SCAN predicts that GaRuO₄ in P4̄2₁m, #113 has a formation energy of -1.48 eV per atom.